{"formula": "Ba9Sn3N2", "sg": "P-3m1", "xc": "r2SCAN meta-GGA", "average partial charge on barium by Bader partitioning [e]": 1.12, "average partial charge on tin by Bader partitioning [e]": -2.18, "average partial charge on nitrogen by Bader partitioning [e]": -1.78}
{"formula": "monoclinic AlAu2NiO6", "sg": "C2/c", "xc": "r²SCAN+U", "modulus of the Ni atomic spin moment with SO coupling [μB]": 0.99}
{"formula": "cubic Au4LaAs", "sg": "F-43m", "xc": "r2SCAN meta-GGA", "R(450 nm) [%]": 53, "R(550 nm) [%]": 58, "R(633 nm) [%]": 55, "R(650 nm) [%]": 56}
{"formula": "hexagonal PdY6Sb2", "sg": "P-62m", "xc": "r²SCAN+rVV10", "logarithmic volume derivative of the magnetic moment": 0.40, "K [GPa]": 66.9}
{"formula": "rhombohedral NiPtB2O6", "sg": "R-3", "xc": "r²SCAN+U", "C11 [GPa]": 403, "C12 [GPa]": 138, "C13 [GPa]": 122, "C33 [GPa]": 220, "C44 [GPa]": 88.6, "C14 [GPa]": 35.9}
{"formula": "orthorhombic Pt4Eu5", "sg": "Pnma", "xc": "r2SCAN meta-GGA", "number of electrons in occupied 5d states per Eu atom": 1.5, "EF-referenced center of mass of the occupied Eu 5d partial DOS [eV]": -2.57, "number of electrons in occupied 4f states per Eu atom": 6.8, "EF-referenced center of mass of the occupied Eu 4f partial DOS [eV]": -0.26, "number of electrons in occupied 5d states per Pt atom": 9.1, "EF-referenced center of mass of the occupied Pt 5d partial DOS [eV]": -2.94}
{"formula": "orthorhombic Al3Ga8Sr3", "sg": "Immm", "xc": "r2SCAN meta-GGA", "hyperbolic window width [eV]": 0.00, "interband ε2 averaged over 800–2500 nm": 42}
{"formula": "monoclinic KHS3", "sg": "P2_1", "xc": "r²SCAN shifted to the HSE06 gap", "refractive index at 589 nm nearly normal to the ab plane": 1.92, "b-axis refractive index at 589 nm": 2.09, "589 nm refractive index along an indicatrix axis inclined at 10° to a": 2.25}